Simulation summary

Task: estimate the BEEF-vdW on rescaled rev-vdW-DF2 geometries result for interstitial oxygen just below the niobium (110) surface (1.6 O nm⁻², minimum-energy subsurface site no deeper than 2.15 Å) (remark: the same calculation in rev-vdW-DF2 missed its lab check on pure metals).
Answer: absorption energy (μ_O = E(H2O) − E(H2), gas-phase references, exothermic negative) -0.77 eV and energy relative to the adsorbed state O* 1.61 eV